Q: What does r²SCAN+rVV10 give for Cs2HgCd4SnSe8 (space group C2/c)?
A: The atomic volume is 32.1 Å^3/atom.

Q: What does DFT-r2SCAN give for CuAu<sub>4</sub>Sn (space group R3)?
A: The atomic volume is 17.4 Å^3/atom.

Task: estimate the DFT-HSE06 result for Sb<sub>4</sub>B<sub>2</sub>O<sub>9</sub> (space group P2<sub>1</sub>).
Answer: computed smallest direct band-gap energy E<sub>g</sub>,dir 4.61 eV, computed energy gap including spin-orbit interaction 4.56 eV, calculated density 3.07 g cm⁻³ and energy relative to the most stable decomposition products 31 meV atom⁻¹

Task: estimate the PBEsol, on the structure from r²SCAN result for GdAu3O6 (space group P-3m1).
Answer: optical dielectric constant ε<sub>∞</sub> (PBEsol) 6.54

Q: What does DFT-r2SCAN give for the (11-20) NaTeO<sub>3</sub> surface (space group R3)?
A: The surface energy σ is 0.47 J/m^2.

Q: What does DFT-r2SCAN give for WRe6Ru (space group P-6m2)?
A: The calculated density is 19.75 g cm⁻³, the energy relative to the most stable decomposition products is 90 meV atom⁻¹ and the DOS at the Fermi level is 0.82 per eV per atom.

Q: What does r²SCAN+rVV10 give for the (101) surface of InGaS2 (space group Pnma)?
A: The surface energy σ is 0.59 J/m^2.

Task: estimate the DFT-r2SCAN result for L12 FeNi<sub>3</sub> (space group Pm-3m).
Answer: fraction of the positive contribution to thermal expansion canceled by modes with negative Grüneisen parameters at 300 K (r2SCAN) 0.00 %, fully quasi-harmonic mean linear thermal expansivity at T = 300 K computed with r2SCAN 10.9 ppm/°C and Young's modulus times the square of the r2SCAN mean linear thermal expansion coefficient at 300 K 28.6 J/(m³ K²)

Task: estimate the DFT-r2SCAN result for BaRe<sub>2</sub>Os<sub>2</sub>B<sub>4</sub> (space group P-4).
Answer: K<sub>0</sub> 238 GPa

Task: estimate the Boltzmann equation in r²SCAN+U result for CaCo<sub>3</sub>O(PO<sub>4</sub>)<sub>3</sub> (space group P2<sub>1</sub>/m).
Answer: proportion of κ<sub>lat</sub> due to intermode phonon tunnelling at 300 K (Boltzmann transport, r²SCAN+U) 30.62 % and average frequency-normalised phonon broadening at 300 K from r2SCAN+U Boltzmann transport calculations 3.61 %

Q: What does DFT-r2SCAN give for the (116) NiCu<sub>3</sub>Be<sub>4</sub> surface (space group I4/mmm) (nonmagnetic calculation)?
A: The work function is 4.82 eV.

Task: estimate the Boltzmann equation in the hybrid HSE06 result for GaAlN2 (space group P3m1) (temperature: 300).
Answer: average lattice thermal conductivity at 300 K (HSE06) 191.6 W m-1 K-1, smallest eigenvalue of κ<sub>lat</sub> (HSE06, phonon BTE, T = 300 K) 140.43 W m-1 K-1, max/min LTC anisotropy at 300 K (DFT-HSE06 + BTE) 1.55, average phonon linewidth-to-frequency ratio at 300 K from the Boltzmann transport equation with HSE06 0.30 % and fractional contribution of the wave-like channel to κ<sub>ph</sub> at T = 300 K (BTE, HSE06 force constants) 0.02 %

Q: What does DFT-r2SCAN give for Pt<sub>2</sub>HfO<sub>6</sub> (space group Pnnm)?
A: The atomic volume is 11.4 Å^3/atom.

Task: estimate the DFT-r2SCAN result for KSr<sub>2</sub>BiTi<sub>4</sub>O<sub>12</sub> (space group Pmm2).
Answer: formation energy per atom -3.05 eV per atom

Q: What does Boltzmann equation in PET-MAD, on a structure that the potential relaxed and DFT didn't give for NaCdSb (space group Pnma) (temperature: 300)?
A: The relative weight of the Wigner coherence term in κ<sub>lat</sub> at 300 K (BTE with an ML interatomic potential) is 14.00 %, the four-phonon scattering fraction for heat-carrying phonons at 300 K (BTE, MLIP) is 12.0 %, the MLIP-BTE mean free path Λ<sub>50</sub> at 50% thermal conductivity accumulation at 300 K is 17.4 nm, the lattice contribution to the a-axis thermal conductivity at 300 K (MLFF + BTE) is 0.70 W m-1 K-1, the MLIP-based phonon thermal conductivity in the b direction at 300 K from Boltzmann transport theory is 0.99 W m-1 K-1 and the c-axis lattice thermal conductivity at 300 K from the Boltzmann transport equation with a machine-learned potential is 1.23 W m-1 K-1.

Q: What does DFT-r2SCAN give for Ca<sub>3</sub>Al<sub>2</sub>TiSn<sub>2</sub>O<sub>12</sub> (space group I4<sub>1</sub>/acd)?
A: The computed E<sub>g</sub> is 4.20 eV.

Task: estimate the DFT-r2SCAN result for K<sub>4</sub>Cu<sub>3</sub>Zn<sub>4</sub>Ge<sub>3</sub>As<sub>13</sub> (space group R3).
Answer: formation energy per atom -0.27 eV per atom

Task: estimate the Boltzmann equation in PET-MAD, on a structure that the potential relaxed and DFT didn't result for trigonal LiSiAsO₅ (space group P321, trigonal) (temperature: 300).
Answer: mean lattice thermal conductivity κ<sub>L</sub> at 300 K (BTE, machine learning potential) 13.37 W m-1 K-1, lattice contribution to the thermal conductivity at 300 K, maximum over all directions (Boltzmann transport, machine-learnt potential) 14.20 W m-1 K-1, Boltzmann-transport lattice thermal conductivity κ<sub>l</sub> along the poorest-conducting direction at 300 K from a machine-learned force field 11.72 W m-1 K-1, lattice thermal conductivity anisotropy ratio κ<sub>max</sub>/κ<sub>min</sub> at 300 K (BTE, machine-learned potential) 1.21, mean phonon thermal conductivity κ<sub>ph</sub> at 300 K for isotopically pure material (Boltzmann transport, machine-learned force field) 13.50 W m-1 K-1 and average phonon linewidth-to-frequency ratio at 300 K from the Boltzmann transport equation with a machine-learned interatomic potential 1.22 %

Q: What does r²SCAN+U with independent particles and r²SCAN+U's gap, at long wavelengths give for MnTiVO<sub>4</sub> (space group P4<sub>1</sub>22)?
A: The static birefringence Δn (IPA) is 0.017 and the static refractive index in the independent-particle approximation is 2.68.

Q: What does DFT-r2SCAN give for the (21-31) surface of Ti6Si2B (space group P-62m)?
A: The surface energy σ is 2.53 J/m^2.

Task: estimate the HSE06 with spin-orbit coupling where it matters, at 300 K result for silicon phosphide (space group P-3c1) (carriers: electrons).
Answer: density of states effective mass for electrons m<sub>de</sub> with the HSE06 hybrid functional 3.61 m_0

Task: estimate the LDA against the same mixture result for NaSrMg (space group P3m1) (compare: mixture).
Answer: LDA energy relative to the mixture of competing phases 25 meV atom⁻¹

Task: estimate the r²SCAN+U result for Ca<sub>2</sub>WO<sub>5</sub> (space group P2<sub>1</sub>).
Answer: formation energy per atom -2.93 eV per atom

Task: estimate the BEEF-vdW result for Bi2Ge4Se7 (space group Cm) (compare: mixture) (remark: relaxed again to a volume 9% larger than its try's).
Answer: formation energy calculated with the BEEF-vdW functional -0.288 eV per atom, standard deviation σ<sub>BEEF</sub> of the formation energy E<sub>f</sub> 0.038 eV per atom, ensemble spread of the energy of decomposition into competing phases 32 meV atom⁻¹ and proportion of ensemble members predicting it to be more stable than the competing-phase mixture 30 %

Q: What does DFT-r2SCAN give for TiIrBi (space group F-43m)?
A: The rigidity modulus is 52 GPa and the Young's modulus is 140 GPa.

Task: estimate the HSE06+D3 result for IBr (space group Pnma).
Answer: strongest IR peak position in HSE06 227 cm^-1, maximum IR mode intensity calculated with HSE06 64 km/mol per formula unit, volume-normalized sum of all IR mode intensities calculated with HSE06 2.27 km/mol per Å³, fraction of the total IR intensity in the strongest line (HSE06) 41 % and frequency of the highest optical mode at Γ calculated with the HSE06 hybrid functional, neglecting LO–TO splitting 235 cm^-1

Task: estimate the r²SCAN+rVV10 result for InSiPSe (space group P6<sub>3</sub>mc).
Answer: magnetization M 0.00 μB/atom

Task: estimate the DFT-HSE06 result for SrIn2Se2S2 (space group F222).
Answer: computed E<sub>g</sub> 2.90 eV

Task: estimate the DFT-HSE06 result for Ba3Bi2TeO9 (space group P-3c1).
Answer: computed E<sub>g</sub> 3.11 eV

Task: estimate the r²SCAN+rVV10 result for the (11-20) BPH<sub>6</sub> surface (space group R3).
Answer: surface energy σ 0.11 J/m^2

Q: What does Boltzmann equation in PET-MAD, on a structure that the potential relaxed and DFT didn't give for HgGa<sub>2</sub>GeAs<sub>4</sub> (space group I-42m) (temperature: 300, grain: 50)?
A: The mean lattice thermal conductivity κ<sub>L</sub> at 300 K (BTE, machine learning potential) is 7.12 W m-1 K-1, the lattice contribution to the thermal conductivity at 300 K, maximum over all directions (Boltzmann transport, machine-learnt potential) is 7.39 W m-1 K-1, the Boltzmann-transport lattice thermal conductivity κ<sub>l</sub> along the poorest-conducting direction at 300 K from a machine-learned force field is 6.59 W m-1 K-1, the lattice thermal conductivity anisotropy ratio κ<sub>max</sub>/κ<sub>min</sub> at 300 K (BTE, machine-learned potential) is 1.12, the mean phonon thermal conductivity κ<sub>ph</sub> at 300 K for isotopically pure material (Boltzmann transport, machine-learned force field) is 7.20 W m-1 K-1 and the average phonon linewidth-to-frequency ratio at 300 K from the Boltzmann transport equation with a machine-learned interatomic potential is 1.10 %.

Q: What does DFT-r2SCAN give for CaTi<sub>3</sub>N<sub>4</sub> (space group R-3m)?
A: The reflectance difference between polarizations at 555 nm is 0 points.